First-principles data

According to PBEsol+DMFT, intermetallic WRu3Al2 (space group P4/mmm, no. 123) (biaxially strained by +2% in the (100) plane) has a largest lasting moment of a d shell in the paramagnet of 0.055 μB, a largest instantaneous moment of a d shell of 1.486 μB and a mass enhancement of the quasiparticles of 1.095. At the PBEsol+DMFT level, NbWMo4 (space group Cmmm) shows a largest lasting moment of a d shell in the paramagnet of 0.062 μB, a largest instantaneous moment of a d shell of 1.742 μB and a mass enhancement of the quasiparticles of 1.075. At the PBEsol+DMFT level, Hf2VPt (space group P4/mmm) shows a largest lasting moment of a d shell in the paramagnet of 1.009 μB, a largest instantaneous moment of a d shell of 2.104 μB and a mass enhancement of the quasiparticles of 1.726. At the PBEsol+DMFT level, cesium vanadium manganese fluoride (Cs2VMnF6) (space group Fm-3m, no. 225) shows a largest lasting moment of a d shell in the paramagnet of 4.930 μB and a largest instantaneous moment of a d shell of 4.937 μB. According to PBEsol+DMFT, Mn8C3N (space group C2/m, no. 12) has a largest lasting moment of a d shell in the paramagnet of 2.495 μB and a largest instantaneous moment of a d shell of 3.015 μB. At the PBEsol+DMFT level, palladium tin antimonide (PdSnSb2) (space group Cmmm, no. 65) shows a largest lasting moment of a d shell in the paramagnet of 0.018 μB, a largest instantaneous moment of a d shell of 0.723 μB and a mass enhancement of the quasiparticles of 1.005. According to PBEsol+DMFT, manganese gallium selenide (MnGa2Se4) (space group I-4, no. 82) (biaxially strained by -3.6% in the (001) plane) has a largest lasting moment of a d shell in the paramagnet of 4.790 μB and a largest instantaneous moment of a d shell of 4.812 μB. According to PBEsol+DMFT, intermetallic Pt2CoAl3 (space group P4/mmm, no. 123) has a largest lasting moment of a d shell in the paramagnet of 0.245 μB, a largest instantaneous moment of a d shell of 1.325 μB and a mass enhancement of the quasiparticles of 1.238. According to PBEsol+DMFT, intermetallic Co2Ir (space group P-6m2, no. 187) (at the lattice parameters of Ru2Ir) has a largest lasting moment of a d shell in the paramagnet of 1.222 μB, a largest instantaneous moment of a d shell of 1.783 μB and a mass enhancement of the quasiparticles of 2.760. At the PBEsol+DMFT level, chromium phosphide (CrP2) (space group P6_3/mmc, no. 194) shows a largest lasting moment of a d shell in the paramagnet of 0.067 μB and a largest instantaneous moment of a d shell of 1.910 μB. At the PBEsol+DMFT level, Ti4AuSiN2 (space group P-6m2) shows a largest lasting moment of a d shell in the paramagnet of 0.097 μB, a largest instantaneous moment of a d shell of 1.564 μB and a mass enhancement of the quasiparticles of 1.154. At the PBEsol+DMFT level, corundum V2O3 (space group R-3c, no. 167) (biaxially strained by -3% in the (10-10) plane) shows a largest lasting moment of a d shell in the paramagnet of 1.037 μB, a largest instantaneous moment of a d shell of 1.864 μB and a mass enhancement of the quasiparticles of 2.837. At the PBEsol+DMFT level, Mn2OSe (space group Fdd2, no. 43) shows a largest lasting moment of a d shell in the paramagnet of 4.786 μB and a largest instantaneous moment of a d shell of 4.808 μB. At the PBEsol+DMFT level, rhodium copper silicide (Rh2CuSi) (space group Immm, no. 71) shows a largest lasting moment of a d shell in the paramagnet of 0.034 μB, a largest instantaneous moment of a d shell of 1.156 μB and a mass enhancement of the quasiparticles of 1.110. According to PBEsol+DMFT, intermetallic Y2PdCd (space group P4/mmm, no. 123) has a largest lasting moment of a d shell in the paramagnet of 0.000 μB, a largest instantaneous moment of a d shell of 0.755 μB and a mass enhancement of the quasiparticles of 1.004. At the PBEsol+DMFT level, Ge2NiCl6 (space group P-3) shows a largest lasting moment of a d shell in the paramagnet of 1.887 μB and a largest instantaneous moment of a d shell of 1.917 μB. According to PBEsol+DMFT, barium vanadium nitride (BaVN3) (space group Cmcm, no. 63) (under 4 GPa) has a largest lasting moment of a d shell in the paramagnet of 0.046 μB and a largest instantaneous moment of a d shell of 1.627 μB. At the PBEsol+DMFT level, intermetallic ScPdIn5 (space group P4/mmm, no. 123) shows a largest lasting moment of a d shell in the paramagnet of 0.011 μB, a largest instantaneous moment of a d shell of 0.699 μB and a mass enhancement of the quasiparticles of 1.003. According to PBEsol+DMFT, ruthenium silicide (RuSi2) (space group I4/mcm, no. 140) has a largest lasting moment of a d shell in the paramagnet of 0.047 μB, a largest instantaneous moment of a d shell of 1.420 μB and a mass enhancement of the quasiparticles of 1.064. At the PBEsol+DMFT level, intermetallic HfTiAl2 (space group P4/mmm, no. 123) shows a largest lasting moment of a d shell in the paramagnet of 0.300 μB, a largest instantaneous moment of a d shell of 1.642 μB and a mass enhancement of the quasiparticles of 1.184. According to PBEsol+DMFT, yttrium iron germanide (YFe2Ge2) (space group I4/mmm, no. 139) has a largest lasting moment of a d shell in the paramagnet of 0.655 μB, a largest instantaneous moment of a d shell of 1.848 μB and a mass enhancement of the quasiparticles of 1.725. According to PBEsol+DMFT, intermetallic MnPtNi4 (space group Cmmm, no. 65) (under uniaxial strain of -0.75% in the [100] direction) has a largest lasting moment of a d shell in the paramagnet of 3.684 μB and a largest instantaneous moment of a d shell of 3.825 μB. According to PBEsol+DMFT, TaNi2Al (space group Fm-3m) (-0.5% biaxial strain in the (001) plane) has a largest lasting moment of a d shell in the paramagnet of 0.062 μB, a largest instantaneous moment of a d shell of 1.018 μB and a mass enhancement of the quasiparticles of 1.192. According to PBEsol+DMFT, Al2Ru (space group Pmmm) has a largest lasting moment of a d shell in the paramagnet of 0.000 μB, a largest instantaneous moment of a d shell of 1.372 μB and a mass enhancement of the quasiparticles of 1.079. At the PBEsol+DMFT level, MgRh2 (space group Fd-3m) shows a largest lasting moment of a d shell in the paramagnet of 0.124 μB, a largest instantaneous moment of a d shell of 1.188 μB and a mass enhancement of the quasiparticles of 1.233. At the PBEsol+DMFT level, MnSiO3 (space group R-3) (-0.8% biaxial strain in the (0001) plane) shows a largest lasting moment of a d shell in the paramagnet of 4.841 μB and a largest instantaneous moment of a d shell of 4.856 μB. At the PBEsol+DMFT level, MnNbAl (space group P63/mmc) shows a largest lasting moment of a d shell in the paramagnet of 2.398 μB and a largest instantaneous moment of a d shell of 2.918 μB. At the PBEsol+DMFT level, half-Heusler HfPdSn (space group F-43m) shows a largest lasting moment of a d shell in the paramagnet of 0.000 μB and a largest instantaneous moment of a d shell of 0.812 μB. According to PBEsol+DMFT, PdNi2Cd3 (space group P4/mmm) has a largest lasting moment of a d shell in the paramagnet of 0.070 μB, a largest instantaneous moment of a d shell of 0.894 μB and a mass enhancement of the quasiparticles of 1.312. At the PBEsol+DMFT level, TiMo5IrAg (space group Pmm2) shows a largest lasting moment of a d shell in the paramagnet of 0.150 μB, a largest instantaneous moment of a d shell of 1.780 μB and a mass enhancement of the quasiparticles of 1.127. At the PBEsol+DMFT level, intermetallic Co3Ir (space group P-6m2, no. 187) shows a largest lasting moment of a d shell in the paramagnet of 0.866 μB, a largest instantaneous moment of a d shell of 1.653 μB and a mass enhancement of the quasiparticles of 2.187. According to PBEsol+DMFT, hafnium niobium oxide (HfNbO4) (space group I-4m2, no. 119) (under 4 GPa) has a largest lasting moment of a d shell in the paramagnet of 0.593 μB, a largest instantaneous moment of a d shell of 1.482 μB and a mass enhancement of the quasiparticles of 1.718.